BaIn2O4 (space group P21/m); vdW-DF (remark: doubtful: it includes the strain energy of another functional's geometry); ΔHf: -2.01 eV atom⁻¹
TiMo3W2PtCu (space group Pm); PET-OMat-S (machine-learned potential) (remark: without LO-TO splitting); highest-frequency Γ mode without LO–TO splitting: 348 cm-1